Calculated properties

Y3Sc3P2As3Sb (space group Cm, no. 8) by DFT (PBEsol) → cell length a 17.21 Å, b 3.955 Å, lattice parameter c 7.962 Å, density 5.094 g cm⁻³, ⟨dNN⟩ 2.723 Å, cell angle beta (conventional cell) 103.0 deg
ordered Hg0.5Mg0.5S0.75Te0.25 (space group Cm, no. 8) by DFT (PBEsol) → formation energy per atom -0.66 eV atom⁻¹